First-principles data

With r2SCAN+rVV10, we obtain for an isolated Pt adatom on single-layer WSe$_2$ a d$_{min}$(adatom–Se) at the lowest-energy adsorption site of 2.39 Å, a z$_{ad}$ − z$_{top}$(clean) at the lowest-energy site of 1.21 Å, a Bader charge at the preferred adsorption site of -0.17 e and an adatom local spin magnetic moment, magnitude, by Hirshfeld analysis at the energetically most favorable site of 0.00 μ_B.